When Lu-doped zinc-blende Al$_{0.75}$Sc$_{0.25}$N (12.5% of cations replaced) (stress-free, one quasi-random Al30Sc12Lu6N48 cell) is calculated with HSE06 on r2SCAN+rVV10 geometries (remark: this method missed its lab check), the calculated electronic band gap (counting any defect levels) is 3.85 eV.